Computed values

At the r²SCAN level, HZO (P4/mmm) shows a volume of 10.8 Å^3/atom.